Calculated properties

| crystal | space group | method | formation energy [eV atom⁻¹] |
|---|---|---|---|
| ordered In0.5Ga0.5S | No. 31 | PBEsol | -0.55 |